NaSbSe2 in Fd-3m was studied in r2SCAN+rVV10, where its volume equals 25.2 Å3/atom.